Sc6Ag5Zn in Immm by DFT-r2SCAN -> interband ε_2 at 0.5 eV 57, interband ε_2 at 0.75 eV 18, interband ε_2 at 1 eV 9.1, interband ε_2 at 1.25 eV 10, interband ε_2 at 1.5 eV 8.6, interband ε_2 at 2 eV 7.0
Pd7InS2 in I4/mmm, #139 by DFT-r2SCAN -> interband ε_2 at 0.5 eV 48, interband ε_2 at 0.75 eV 46, interband ε_2 at 1 eV 44, interband ε_2 at 1.25 eV 37, interband ε_2 at 1.5 eV 31, interband ε_2 at 2 eV 17
ZrNi4Ga in F-43m by DFT-r2SCAN -> interband ε_2 at 0.5 eV 118, interband ε_2 at 0.75 eV 54, interband ε_2 at 1 eV 35, interband ε_2 at 1.25 eV 37, interband ε_2 at 1.5 eV 31, interband ε_2 at 2 eV 18
KPtSn3 in I4mm, #107 by DFT-r2SCAN -> interband ε_2 at 3 eV 13, interband ε_2 at 5 eV 4.9